Calculated properties

According to r²SCAN+U, Sr₂Cu(BO₃)₂ in #14 has a theoretical VBM–CBM gap of 2.09 eV.
At the DFT-r2SCAN level, Ba₃SrNb₂O₉ in #164 shows a bulk modulus K of 97 GPa.
At the G0W0 with spin-orbit coupling level, InSnCl₃ in #148 shows a theoretical VBM–CBM gap of 4.41 eV.
According to DFT-r2SCAN, the CdGaSbTe (101̄4) surface in #160 has a surface energy γ of 0.51 J/m^2.